Q: What does DD-r2SCANH give for BeMg4Se5 (I-4)?
A: The theoretical band-gap energy is 4.64 eV.